[HSE06] Bi3AsTe6 (R3m): computed smallest direct band-gap energy Eg,dir = 0.80 eV, computed band gap in the presence of spin-orbit coupling = 0.09 eV
[HSE06] NbSeOF₇ (Pnma, No. 62): computed band-gap energy = 6.36 eV